Computed values

orthorhombic Mg₂AsN₃ in Cmc2₁, No. 36 / r2SCAN's bands fitted to HSE06's (with spin-orbit coupling) / input bandgap (HSE06+SOC) 4.10 eV
triclinic V₆Fe₄Mg₃O₂₄ in P-1, No. 2 / r2SCANh / maximum local moment m_max 3.95 μB / spontaneous magnetization 0.00 T / lowest energy among non-FM spin configurations, referenced to FM -12 meV per magnetic atom